Computed values

When the (010) surface of CsZnInP2 (C2/m) (6.2 Å film) is calculated with PBEsol, the ionization potential is 3.74 eV.